triclinic ordered Sb₂Se₀.₅S₀.₅ in P-1, triclinic | optB88-vdW (remark: doubtful: it includes the strain energy of another functional's geometry) | energy of formation -0.04 eV/atom
trigonal ordered Mg₂Si₀.₅Ge₀.₅O₄ in P3m1, trigonal | PBEsol | energy of formation -2.58 eV/atom
tetragonal ordered Ba₀.₅Ca₀.₅MoN in P-4m2, tetragonal | rev-vdW-DF2 (remark: doubtful: it includes the strain energy of another functional's geometry) | energy of formation -0.36 eV/atom
orthorhombic Sn₃SeS in Cmcm, orthorhombic | HSE06 | energy of formation -0.11 eV/atom
tetragonal MgCuZn₂Se₄ in I-42m, tetragonal | MS0 (remark: doubtful: it includes the strain energy of another functional's geometry) | energy of formation -0.65 eV/atom
tetragonal FrTl₂TaO₄ in I-42m, tetragonal | HSE06 | energy of formation -1.78 eV/atom
YAgSeS in P3m1 | AM05 | energy of formation -1.23 eV/atom
tetragonal LaCu₂BiO₂Se₂ in P4mm, tetragonal | PBEsol | energy of formation -1.36 eV/atom
Ni3PdZn4As4 in P-43m | r²SCAN | energy of formation -0.27 eV/atom
trigonal GaInAsBi in P3m1, trigonal | r²SCAN | energy of formation -0.18 eV/atom
B6SbP5 in P31m | PET-OMat-S+D3(BJ) (machine-learned potential) | energy of formation -0.27 eV/atom
hexagonal ReNi₅ in P-62m, hexagonal | HSE06 | energy of formation 0.20 eV/atom
SrNiAuZn in R3m | r²SCAN | energy of formation -0.38 eV/atom
monoclinic Mg₂PbGeP₂As₂ in C2, monoclinic | PBEsol | energy of formation -0.17 eV/atom
tetragonal TiSi₄C₅ in I-4, tetragonal | HSE06 (remark: doubtful: it includes the strain energy of another functional's geometry) | energy of formation -0.22 eV/atom
orthorhombic ZnHg₂SSe₂ in Cmc2₁, orthorhombic | TM (remark: doubtful: it includes the strain energy of another functional's geometry) | energy of formation -0.30 eV/atom